Computed values

DFT-r2SCAN gives Ti$_3$SiC$_2$ [P6$_3$/mmc] (face: (0 0 1), rich: C) a (001) surface energy γ for the lowest-energy termination at the carbon-rich limit of 2.45 J m-2 and a WF of the (001) termination with the lowest surface energy at the C-rich chemical potential limit of 5.05 eV.